Q: What does PET-OMat-S (machine-learned potential) give for a (112̄0)-oriented surface of PbSi₃C₄ [P3m1] (d_slab = 8.1 Å)?
A: The surface energy is 0.97 J m-2.

Task: estimate the PW91 result for a (111)-oriented surface of Pd (d_slab = 13.4 Å) (remark: doubtful: it includes the strain energy of another functional's geometry).
Answer: surface energy 1.31 J m-2
When Pd (fcc, Fm-3m) is measured, the mean surface energy is 2.1 J/m².

Q: What does LDA (VWN) give for a (111)-oriented surface of L12 FePd₃ (d_slab = 6.7 Å) (remark: doubtful: it includes the strain energy of another functional's geometry)?
A: The surface energy is 1.96 J m-2.

Task: estimate the RPBE result for the (100) surface of TiSe [Pnma] (12.8 Å film) (remark: doubtful: it includes the strain energy of another functional's geometry).
Answer: surface energy 1.20 J m-2

Q: What does PBEsol give for the (10-10) surface of CsTaTe3 [P63/mmc] (6.9 Å film)?
A: The surface energy is 0.11 J m-2.

Q: What does r2SCAN give for a (100)-oriented surface of tetragonal ZrO₂ (d_slab = 3.6 Å) (remark: doubtful: it includes the strain energy of another functional's geometry)?
A: The surface energy is 1.03 J m-2.
In experiments on ZrO2 (tetragonal, P42/nmc), the mean surface energy is 0.9 J/m² (nanostructure, surface enthalpy, nanocrystalline samples, area from XRD crystallite size, oxide melt solution calorimetry).

Task: estimate the r2SCAN result for a (112̄0)-oriented surface of MgCdTe₂ [P3m1] (d_slab = 9.3 Å) (remark: doubtful: it includes the strain energy of another functional's geometry).
Answer: surface energy 0.29 J m-2

Task: estimate the PET-OMAD-S (machine-learned potential) result for the (110) surface of HfFeSe [F-43m] (4.1 Å film).
Answer: surface energy 1.37 J m-2

Q: What does PBEsol give for the (100) surface of BaAl4 [I4/mmm] (4.6 Å film) (remark: doubtful: it includes the strain energy of another functional's geometry)?
A: The surface energy is 1.01 J m-2.

Task: estimate the PET-OMat-S (machine-learned potential) result for a (001)-oriented surface of NaCl-type CdSe (d_slab = 14.2 Å).
Answer: surface energy 0.23 J m-2

Task: estimate the SCC-DFTB (tight binding) result for a (0001)-oriented surface of 4H-Ag (d_slab = 16.3 Å).
Answer: surface energy 1.06 J m-2
When Ag (Fm-3m) is measured, the mean surface energy is 1.14 J/m² (crystal-vapour).

Task: estimate the PET-MAD-S 1.6 (machine-learned potential) result for a (112̄0)-oriented surface of 2H delafossite InCuO₂ (d_slab = 8.4 Å).
Answer: surface energy 1.06 J m-2